- elementary step SiClN(C(CH3)(NCH(CH3)2))(CH(CH3)2)* → SiN(C(CH3)(NCH(CH3)2))(CH(CH3)2)* + Cl* over CoSi2(111) with Si termination: harmonic transition-state theory on optB88-vdW//rev-vdW-DF2 (remark: the same calculation in rev-vdW-DF2 missed its lab check on barriers; the saddle is mainly another motion than the bond's breaking) log10 of the forward rate constant in s⁻¹ at 200 °C 3.4, log10 of the forward rate constant in s⁻¹ at 300 °C 5.0, log10 of the forward rate constant in s⁻¹ at 400 °C 6.1, lg(k_rev/s⁻¹) at 300 °C, site-normalised, unit coverages 5.0